Computed values

Zn3BeTe4 (P-43m), density: 18, kelvin: 300, masses: electron 0.59 hole 1.72
functional: py-sc-fermi
log10 of the free hole concentration in cm⁻³ at room temperature: 17.8